a-SiO2 slab carrying 1.4 free OH per nm² of surface, etch step (*O)3Si(OH) + HF(g) + H2O(g) → (*O)3SiF + H2O(g) + H2O(g) (HF replacing OH, with H2O as the proton's relay), at the Si that starts bonded to O at 1.62, O at 1.64, O at 1.64 and O at 1.66 Å, whose 1.62 Å bond breaks, 1.45 nm² cell
functional: rev-vdW-DF2//r2SCAN+rVV10
remark: not checked against measurements; a lower adsorbed state, with the proton already passed, may exist; one patch of a glass that a learned potential made; one site of one small amorphous model; the surface is metastable, as it has a lower form
co-adsorption energy of the two reactant molecules (negative if bound): -1.07 eV